Calculated properties

formula; theory; result
Cu(C2H4) adsorbed on the Al/Cu-terminated (001) surface of η2-CuAl, indexed with b < c < a; rev-vdW-DF2; "smallest bond length between Cu of the adsorbate and Al of the surface 2.39 Å; shortest Cu(adsorbate)–Cu(surface) bond length 2.48 Å; smallest bond length between C of the adsorbate and Al of the surface 2.18 Å; d_max(Cu-C) within the adsorbate 2.19 Å; C–H bond distance in the adsorbate 1.10 Å; C–C bond distance in the adsorbate 1.53 Å"
Cu(cyclo[CH2CH2CHCHCH2CHCHCH]) adsorbed on Al/Cu-terminated θ-CuAl2(101); rev-vdW-DF2; "smallest bond length between Cu of the adsorbate and Al of the surface 2.43 Å; shortest Cu(adsorbate)–Cu(surface) bond length 2.63 Å; smallest bond length between C of the adsorbate and Al of the surface 2.08 Å; length of the longest C-C bond within the adsorbed species 1.55 Å; d_max(Cu-C) within the adsorbate 2.27 Å"